Calculated properties

Compound, System, Method, Remark, ⁷¹Ga QCC (C_Q) [MHz], Electric field gradient asymmetry parameter
Ga-Zn-O in the amorphous phase (Ga:Zn at. ratio 1:5), "Ga atom (bonded to 4 O; 2.92 Å from the defect) at interstitial H (charge +1; as a hydroxyl; nearest metals Zn at 2.3 Å, Zn at 2.3 Å, Zn at 2.4 Å, Zn at 2.6 Å and Zn at 2.9 Å)", DFT-r2SCAN, such values missed their lab check; a learned potential made the glass, 15.4, 0.16